{"formula": "ordered MoS0.5Te1.5", "sg": "P3m1, #156", "case": "neutral Te interstitial, 24-atom cell", "xc": "DFT (LDA)", "net spin magnetic moment per cell [μ_B]": 0.000, "maximum local spin moment [μ_B]": 0.000}
{"formula": "AuAlC2N4", "sg": "C2/m, #12", "case": "neutral Al interstitial, 24-atom cell", "xc": "revPBE", "remark": "doubtful", "net spin magnetic moment per cell [μ_B]": 0.000, "maximum local spin moment [μ_B]": 0.000}
{"formula": "Cu2InGaO4", "sg": "P-3m1, #164", "case": "Pb on the In site, 1 in 4", "xc": "DFT-PBEsol", "remark": "doubtful", "net spin magnetic moment per cell [μ_B]": 0.110, "maximum local spin moment [μ_B]": 0.020}
{"formula": "Ta2O5", "sg": "Pbam, #55", "case": "Mo on the Ta site, 1 in 8", "xc": "PBEsol+U", "net spin magnetic moment per cell [μ_B]": 1, "maximum local spin moment [μ_B]": 0.799}
{"formula": "BaSr2Ti3O9", "sg": "P4/mmm, #123", "case": "neutral missing Ti atom (site 1 of 2), 30-atom cell", "xc": "DFT-PBEsol", "remark": "doubtful: the moment doesn't fit the electron count, so bands are partly filled on this k-mesh", "net spin magnetic moment per cell [μ_B]": 1.333, "maximum local spin moment [μ_B]": 0.242}
{"formula": "AlB6N7", "sg": "R3, #146", "case": "C on the N site (site 2 of 3), 1 in 28", "xc": "rVV10", "net spin magnetic moment per cell [μ_B]": 1, "maximum local spin moment [μ_B]": 0.243}
{"formula": "alpha-CaAlF5", "case": "neutral missing Al atom, 28-atom cell", "xc": "DFT-PBE", "net spin magnetic moment per cell [μ_B]": 3, "maximum local spin moment [μ_B]": 0.591}
{"formula": "Na2GeO3", "sg": "Cmc21, #36", "case": "Sb on the Ge site, 1 in 6", "xc": "DFT (LDA)", "net spin magnetic moment per cell [μ_B]": 0.930, "maximum local spin moment [μ_B]": 0.216}
{"formula": "Pt3SSe5", "case": "P on the S site in a sheet, 1 in 4", "xc": "DFT-PBEsol", "net spin magnetic moment per cell [μ_B]": 1, "maximum local spin moment [μ_B]": 0.188}
{"formula": "CaCl2-type TiO2", "case": "H on the O site, under -1.5% of biaxial strain in the (100) plane, 6.25% H", "xc": "DFT-PBE", "remark": "doubtful", "net spin magnetic moment per cell [μ_B]": 0.156, "maximum local spin moment [μ_B]": 0.021}
{"formula": "zinc-blende TiC", "case": "N on the C site, 25% N", "xc": "DFT-PBE", "remark": "doubtful", "net spin magnetic moment per cell [μ_B]": 0.002, "maximum local spin moment [μ_B]": 0.000}
{"formula": "γ-Ge3N4", "case": "Ga on the Ge site (4-fold site), 1 in 12", "xc": "DFT-PBEsol", "remark": "doubtful: the moment doesn't fit the electron count, so bands are partly filled on this k-mesh", "net spin magnetic moment per cell [μ_B]": 0.776, "maximum local spin moment [μ_B]": 0.034}
{"formula": "rutile NiF2", "sg": "P42/mnm", "case": "O substituting for F, under -0.8% of biaxial strain in the (001) plane, 1 in 16", "xc": "DFT-PBEsol", "net spin magnetic moment per cell [μ_B]": 1, "maximum local spin moment [μ_B]": 1.617}
{"formula": "BN", "sg": "Fmm2, #42", "case": "neutral missing B atom, 24-atom cell", "xc": "DFT-r2SCAN", "net spin magnetic moment per cell [μ_B]": 3, "maximum local spin moment [μ_B]": 0.619}
{"formula": "WMoSe3Te", "sg": "P3m1, #156", "case": "neutral missing W atom, 24-atom cell", "xc": "LAK", "remark": "doubtful: the moment doesn't fit the electron count, so bands are partly filled on this k-mesh", "net spin magnetic moment per cell [μ_B]": 1.875, "maximum local spin moment [μ_B]": 0.370}
{"formula": "SiO2", "sg": "I4/mcm, #140", "case": "neutral missing Si atom, 24-atom cell", "xc": "r2SCAN+rVV10", "net spin magnetic moment per cell [μ_B]": 4, "maximum local spin moment [μ_B]": 0.796}
{"formula": "BaTiO3", "sg": "Amm2, #38", "case": "Cl on the O site (next to 2 Ti), 8.33% Cl", "xc": "WC", "remark": "doubtful", "net spin magnetic moment per cell [μ_B]": 0.234, "maximum local spin moment [μ_B]": 0.079}
{"formula": "Hg2Zn3S2Se3", "sg": "Cm, #8", "case": "neutral missing Hg atom (next to 1 S and 3 Se), 30-atom cell", "xc": "DFT-PBE", "remark": "doubtful", "net spin magnetic moment per cell [μ_B]": 0.211, "maximum local spin moment [μ_B]": 0.034}
{"formula": "ordered WS1.5Se0.5", "sg": "P-6m2, #187", "case": "As on the S site (site 3 of 3), 1 in 18", "xc": "DFT-PBE", "remark": "doubtful", "net spin magnetic moment per cell [μ_B]": 0.253, "maximum local spin moment [μ_B]": 0.054}
{"formula": "8H-ZnS", "case": "Sb on the S site (site 4 of 4), 1 in 24", "xc": "DFT-PBE", "remark": "doubtful: the moment doesn't fit the electron count, so bands are partly filled on this k-mesh", "net spin magnetic moment per cell [μ_B]": 0.749, "maximum local spin moment [μ_B]": 0.338}
{"formula": "ordered Sc0.8Al0.2N", "sg": "C2/m, #12", "case": "neutral missing Sc atom (site 1 of 2), 30-atom cell", "xc": "DFT (LDA)", "remark": "doubtful", "net spin magnetic moment per cell [μ_B]": 0.036, "maximum local spin moment [μ_B]": 0.008}
{"formula": "ordered Sn0.25Si0.75O2", "sg": "Cmmm, #65", "case": "neutral missing Si atom (site 1 of 2), 24-atom cell", "xc": "DFT-PBEsol", "remark": "doubtful: the moment doesn't fit the electron count, so bands are partly filled on this k-mesh", "net spin magnetic moment per cell [μ_B]": 3.858, "maximum local spin moment [μ_B]": 0.460}
{"formula": "GaAl3P3As", "sg": "Pmm2, #25", "case": "neutral missing P atom (site 3 of 3), 32-atom cell", "xc": "DFT (LDA)", "remark": "doubtful", "net spin magnetic moment per cell [μ_B]": 0.000, "maximum local spin moment [μ_B]": 0.000}
{"formula": "ZnInGaO4", "sg": "R3m, #160", "case": "neutral missing Ga atom, 28-atom cell", "xc": "AM05", "net spin magnetic moment per cell [μ_B]": 3.001, "maximum local spin moment [μ_B]": 0.382}